{"formula": "the gas-phase ion-pair formation e⁻ + HfCl2(NEt2) → HfCl(NEt2)⁺ (rearranged) + Cl⁻ + e⁻", "xc": "r²SCAN-D4//ωB97X-D3(BJ)", "remark": "not checked against measurements", "Eth (thermochemical, 0 K) [eV]": 7.72}
{"formula": "bare WZ ZnO (10-10) surface", "case": "etch step COF2(g) → COF (on 1 O and 1 Zn) + F (on 2 Zn) (COF2 breaking its C-F bond), 1.34 nm² cell", "xc": "RPBE//r²SCAN+rVV10", "remark": "not checked against measurements; the path starts from an adduct", "adsorption energy E_ads before reaction (negative = exothermic) [eV]": -0.47}
{"formula": "InI + I channel of gas-phase InI₂ dissociation", "xc": "PBE0-D3(BJ)//ωB97X-D3(BJ)", "remark": "not checked against measurements", "bond dissociation energy at 0 K [eV]": 1.11}
{"formula": "fluorine-passivated Si₀.₅Ge₀.₅(100)-2×1 surface with a single F bonded to every dimer atom", "case": "etch step F2(g) → F (on a further Si) + F (on the site's own Si and its neighbour Ge), with the surface's Si-Ge parted (the first reaction of F2 near the Si-Si back bond of (*Ge)(*GeF)(*Si)SiF), at a site with one Si that starts bonded to F at 1.59, Si at 2.35, Ge at 2.39 and Ge at 2.47 Å, 1.22 nm² cell", "xc": "rev-vdW-DF2//r²SCAN+rVV10", "remark": "not checked against measurements; one random arrangement of the alloy", "adsorption energy E_ads before reaction (negative = exothermic) [eV]": -0.16, "ΔE (separated reactants → product) [eV]": -6.52}
{"formula": "Al(CH₃)₃F* + MoF₅* → Al(CH₃)₂F* + Mo(CH₃)F₅* on Mo(321)", "xc": "optB88-vdW//rev-vdW-DF2", "remark": "this method puts whole depositions too far uphill; a bond is so stretched that an adsorbate may be little more than its pieces", "ΔE of reaction with adsorbates at infinite separation [eV]": 0.40}
{"formula": "dissociation of adsorbed Mo(NH₂)Br into adsorbed Mo(NH₂) and Br on Mo/N-terminated β-Mo₂N(001)", "xc": "rev-vdW-DF2", "length of the breaking Mo-Br bond in the transition state [angstrom]": 3.13, "magnitude of the TS imaginary frequency with the slab atoms held fixed [cm⁻¹]": 50, "net Bader charge of the adsorbate at the transition state [e]": -0.54, "ZPE difference between transition state and initial state [eV]": -0.01}
{"formula": "C6* (chain) → CCCCC* + C* on Ir(111)", "case": "chain-C6: a chain of bare carbon atoms", "xc": "optB88-vdW//rev-vdW-DF2", "remark": "not checked against measurements", "ΔE of reaction with adsorbates at infinite separation [eV]": 0.09}
{"formula": "the aqueous oxidation of the Si-H bond of Si(OH)-H on an edge of a ten-atom cage cut from silicon and capped with H, as on a (100) face (a cluster model of silicon) by peracetic acid", "case": "3 further explicit waters, etchant at 1 mol/L, multistep oxidation", "xc": "ωB97M-V/SMD//B3LYP-D4", "remark": "this method missed its lab check; the change with temperature is unreliable", "Gibbs free energy barrier at 80 °C (largest rise from the reactants or any preceding minimum) [kJ mol⁻¹]": 107.3, "log10 of the Eyring rate constant per bond (s⁻¹) at 80 °C and 1 M etchant": -3.0}
{"formula": "low-density amorphous InGaZnO₄ (5.24 g/cm³)", "case": "O atom (bonded to 1 In, 1 Ga and 2 Zn; 3.40 Å from the defect) at interstitial H (charge -1; as a hydroxyl; nearest metals Zn at 2.5 Å, In at 2.7 Å, Zn at 2.7 Å, Ga at 3.0 Å and Zn at 3.2 Å)", "xc": "r2SCAN", "remark": "such values missed their lab check; a learned potential made the glass; metals trap two of the electrons, and in HSE06 such forms are almost never as stable as charge +1; includes a lasting rearrangement of the glass", "¹⁷O NMR quadrupolar coupling parameter C_Q [MHz]": 2.10, "asymmetry ηQ of the quadrupole coupling tensor": 0.63}
{"formula": "monoclinic P21/c ZrO₂", "case": "clamped to the polar phase's (111) plane at +3% biaxial strain, in its own lowest orientation", "xc": "PBEsol", "remark": "not checked against measurements", "mean static dielectric constant at fixed strain": 22.4, "ε⊥ at constant strain (long axis ≈55°, twofold axis ≈55° to the film normal, normal within the obtuse monoclinic angle)": 22.5, "mean high-frequency relative permittivity": 5.46, "smallest principal component of the clamped static dielectric tensor": 18.1, "median principal value of the static relative permittivity tensor, constant strain": 23.7, "highest principal component of the static clamped-strain permittivity": 25.5}
{"formula": "amorphous SiBCN with 8% H (modelled as Si28B24N54C8H10)", "case": "reaction Si-C + HBr → Si-Br + H-C of one molecule with one Si-C bond, mean over 2 typical bonds", "xc": "PBE0-D3(BJ) on r²SCAN+rVV10 geometries", "remark": "the same calculation in r2SCAN+rVV10 missed its lab check on reaction energies; the glass is a bond-switching model; this glass's gap and easiest reactions may be those of defects; many such bonds gave no path", "ΔEr with respect to the isolated gas molecule and the empty glass host (exothermic if < 0) [eV]": -1.11}
{"formula": "the reaction Al(Me-amd)I2* → AlI2* + Me-amd* on Al-terminated θ-CuAl2(001)", "case": "Me-amd: N,N'-dimethylacetamidinate", "xc": "optB88-vdW//rev-vdW-DF2", "remark": "this method puts whole depositions too far uphill", "ΔE of reaction with adsorbates at infinite separation [eV]": -0.11}
{"formula": "Sr-Ti co-doped wurtzite AlN with 8.33% Sr and 8.33% Ti on the cation sites", "case": "stress-free, one quasi-random Al40Sr4Ti4N48 cell", "xc": "r2SCAN", "remark": "the same calculation in r2SCAN+rVV10 missed its lab check", "thickness-extensional coupling factor squared, k_t² [%]": 6.0}
{"formula": "interstitial H atom in the vicinity of the a-Al₂O₃/a-In₃GaZn₂O₈ interface", "case": "3.2 Å into the amorphous Al2O3 from interface 1, bonded to 1 O at charge +1, bonded to 3 Al at charge -1", "xc": "HSE06", "remark": "one site in one model; this method missed its lab check", "1H isotropic hyperfine interaction at the main spin-bearing atom, charge state 0 [MHz]": 1344.5}
{"formula": "Pt", "sg": "Fm-3m", "case": "free-standing 1.13 nm thick (111) film, 5 atomic layers, 300 K, current along [1-21]", "xc": "r²SCAN on rescaled PBEsol geometries", "remark": "not checked against measurements", "ballistic-limit G/W (chemical potential shift Δμ = -0.2 eV) [G₀/nm]": 25.6, "ballistic-limit G/W (chemical potential shift Δμ = -0.1 eV) [G₀/nm]": 27.2, "ballistic-limit G/W (chemical potential shift Δμ = +0.1 eV) [G₀/nm]": 21.7, "ballistic-limit G/W (chemical potential shift Δμ = +0.2 eV) [G₀/nm]": 18.6}
{"formula": "La-doped monoclinic HfO₂ (P21/c) with La on 6.25% of cation sites and charge-compensating vacancies on 1.56% of O sites", "case": "clamped to the polar phase's (001) plane at +1% biaxial strain, in its own lowest orientation, one quasi-random Hf30La2O63 cell", "xc": "LDA", "remark": "not checked against measurements", "pseudocubic lattice parameter, shortest axis [angstrom]": 5.053, "intermediate edge length of the pseudocubic cell [angstrom]": 5.184, "longest pseudocubic lattice constant [angstrom]": 5.263}
{"formula": "gas-phase reaction BiH2(NEtMe) → BiH2 + NEtMe", "xc": "PBE0-D3(BJ)", "R(Bi-N_LG) in the reactant, LG = leaving group [angstrom]": 2.153, "total Wiberg-Mayer bond order to the leaving ligand": 0.86, "k_rel (relaxed force constant) of the bond undergoing dissociation [N/m]": 205, "QTAIM charge of the leaving ligand in the reactant [e]": -0.45, "electronic bond dissociation energy without fragment relaxation [kJ mol⁻¹]": 180}
{"formula": "gaseous Ni(allyl)", "case": "name: (allyl)nickel", "xc": "binary-encounter-Bethe (BEB) theory on Hartree-Fock orbitals with an ωB97M-V threshold", "remark": "not checked against measurements; its ionization threshold is unsure; Hartree-Fock's electronic state may differ from DFT's", "total electron-impact ionization cross section at 50 eV [Å²]": 9.79, "total electron-impact ionization cross section at 70 eV [Å²]": 10.3, "total electron-impact ionization cross section at 100 eV [Å²]": 10.0, "total electron-impact ionization cross section at 200 eV [Å²]": 8.20, "total electron-impact ionization cross section at 500 eV [Å²]": 5.08, "total electron-impact ionization cross section at 1000 eV [Å²]": 3.18}
{"formula": "low quartz (SiO₂)", "case": "Si-site C, charge +1, spin 1/2, about C1 symmetry, nucleus: Si with 4 O at 1.61 to 1.62 Å, 3.49 Å from the atom with the most spin", "xc": "DD-PBE0 on HSE06 geometries", "atomic spin population (Voronoi partitioning) [electrons]": 0.000}
{"formula": "shorted MIM capacitor with a wurtzite AlN(0001) dielectric and Cu(110) electrodes", "case": "8 cation planes thick, fcc Cu strained to fit the film, abrupt single-domain model, at the interface that the polarization points toward", "xc": "r²SCAN+rVV10", "remark": "not checked against measurements", "interface distance d from the film's terminal cations to the electrode's first atomic layer [angstrom]": 2.14, "interface-plane rumpling on the electrode side [angstrom]": 0.34, "Bader charge per unit area of the electrode half nearer the interface [e/nm²]": -4.97, "average Bader charge of the film's outermost N atoms [e]": -2.40, "Δz_max of the film's N beyond its outermost cations [angstrom]": -0.59}
{"formula": "beta-LiAg", "sg": "Pm-3m", "case": "r2SCAN structure", "xc": "HSE06 + Boltzmann transport with a constant mean free path", "remark": "the same calculation in r2SCAN missed its lab check", "low-field Hall coefficient R0 at T = 295 K [×10⁻¹⁰ m³/C]": -1.18}
{"formula": "β-Si₃N₄(0001) covered with NH₂ (6.0 nm⁻²) and NH (6.0 nm⁻²)", "case": "band of the antisymmetric N-H stretch of NH2 bonded to Hf and Si (mixed with the N-H stretch of weakly hydrogen-bonded NH bonded to two Si; one mode per cell) at the reacting site after the step N-H* + Hf(NMe2)4 → N-Hf(NMe2)3* + HNMe2, 1.5 nm² cell", "xc": "PBEsol", "remark": "not checked against measurements; the product may have lower forms; rough, from few k-points", "IR intensity per cell summed over both in-plane directions [km/mol]": 59}
{"formula": "Al₃Ta", "sg": "I4/mmm", "case": "(101) facet, outer planes as cut: Al/Al/Al/Ta at depths of 0.0/0.9/1.8/2.6 Å, axes: 3.8 × 3.8 × 8.6 Å", "xc": "r²SCAN+rVV10//rev-vdW-DF2", "remark": "not checked against measurements", "specific surface energy (at mid-range chemical potentials) [J/m2]": 2.00}
{"formula": "the aqueous equilibrium [Y(H2O)8]³⁺ ⇌ [Y(OH)(H2O)7]²⁺ + H⁺", "xc": "r²SCAN-D4/SMD//B3LYP-D4 with no outer waters and a literature proton hydration energy", "remark": "the same calculation in ωB97M-V/SMD missed its lab check; the method's mean absolute error on like measurements is 4.0 log units", "−log Ka at 25 °C": 7.7}
{"formula": "Si", "sg": "Fd-3m", "case": "(100) cleavage with Ge replacing Si atoms at the fracture plane, 1.69 Ge per nm² or 1 per 4 primitive cells of the plane, neutral cell, cut between atomic planes 1.36 Å apart", "xc": "r2SCAN", "remark": "not checked against measurements", "change in rigid work of separation per Ge atom relative to the pure crystal [eV]": -0.59, "peak tensile stress in unrelaxed cleavage [GPa]": 32.7, "peak traction change Δσ_max/σ_max,0 relative to the pure crystal [%]": -3.1}
{"formula": "aqueous [ZrF(OH)(H2O)6]²⁺", "case": "dodecahedral, singlet", "xc": "B3LYP-D4/C-PCM with no outer waters", "harmonic wavenumber of the highest-frequency mode [cm⁻¹]": 3822}
{"formula": "a polycrystalline C54 TiSi2 interconnect line with a 1 nm nonconducting liner", "case": "trench twice as deep as wide, 295 K, diffuse walls, grain length three times the conductor's width", "xc": "PBEsol + a Boltzmann-Landauer line model", "remark": "not checked against measurements; some of the line model's inputs missed their lab checks", "line resistance per unit length at 12 nm trench width [Ω/μm]": 1140}
{"formula": "one Zr atom on a free-standing octahedral (1T) SnS₂ monolayer missing one S atom from its upper face", "xc": "r²SCAN+rVV10", "remark": "this method missed its lab check; may not be converged; the highest hop lies on one face, not in the crossing", "saddle-point energy for passing through, measured from the free-atom limit [eV]": -5.91, "energy relative to bulk Zr at the transition state for passing through [eV]": 0.04, "ETS for penetration vs. adatom on the pristine sheet [eV]": 0.21}
{"formula": "gas-phase ligand-exchange reaction SiHCl₃ + SiH₃N(CH₃)₂ → SiCl₃N(CH₃)₂ + SiH₄", "xc": "transition-state theory with Eckart tunneling on CCSD(T)//ωB97X-D3(BJ)", "remark": "not checked against measurements; part of the path wasn't followed, so the barrier may be higher", "log10 k at 100 °C (high-pressure limit, k in cm³ molecule⁻¹ s⁻¹)": -28.2, "log10 k at 200 °C (high-pressure limit, k in cm³ molecule⁻¹ s⁻¹)": -25.6, "log10 k at 300 °C (high-pressure limit, k in cm³ molecule⁻¹ s⁻¹)": -23.9, "log10 k at 400 °C (high-pressure limit, k in cm³ molecule⁻¹ s⁻¹)": -22.7}
{"formula": "MgO", "sg": "Fm-3m", "case": "Mg-site vanadium", "xc": "HSE06", "remark": "this method missed its lab check on levels", "zero-phonon energy for hole capture at a centre of charge 0 [eV]": 3.69, "Franck–Condon shift for hole capture at charge 0 [eV]": 1.24, "⟨ħω⟩ (h⁺ capture, initial q = 0) [meV]": 77, "lower-bound estimate of the Huang–Rhys parameter S for hole trapping in charge state 0": 16.1, "classical hole capture barrier from the configuration coordinate diagram (initial charge 0) [eV]": 1.20, "emission peak energy for radiative hole capture in charge state 0 [eV]": 2.45}
{"formula": "freestanding (0001)-oriented α-Al₂O₃ (corundum structure, R-3c) film 8 cation layers thick", "case": "indexed on a 4.8 × 4.8 × 13.0 Å cell, with 1 NH3 taken up on each face per 20 Å² cell", "xc": "r²SCAN+rVV10", "remark": "not checked against measurements; sensitive to the arrangement of H; the k-mesh can miss a band edge", "ionisation energy (mean of both faces) [eV]": 2.78}
{"formula": "gas-phase reaction ZnEt2(NMe3) → ZnEt2 + NMe3", "xc": "ωB97M-V//PBE0-D3(BJ)", "remark": "not checked against measurements", "bond strength as the dissociation enthalpy at T = 298 K [kJ mol⁻¹]": 42.3, "free energy change ΔG for the reaction at 298 K, 1 bar [kJ mol⁻¹]": -5, "free energy change ΔG for the reaction at 500 K, 1 bar [kJ mol⁻¹]": -40, "free energy change ΔG for the reaction at 700 K, 1 bar [kJ mol⁻¹]": -74}